DFT results

[B3LYP-D4/C-PCM with no outer waters] aqueous [Hg(C5H7O2)(H2O)]⁺, linear, singlet, ligand bound by 1 C; ligand, in any protonation state: acetylacetonate: O-H bond length of the most positive H = 0.976 Å, zero-point energy = 355.3 kJ/mol, coordination number of Hg = 2
[B3LYP-D4/C-PCM with no outer waters] [VOCl(OH)3]²⁻ dianion in the aqueous phase, distorted trigonal bipyramidal, doublet: O-H bond length of the most positive H = 0.969 Å, zero-point energy = 113.2 kJ/mol, coordination number of V = 5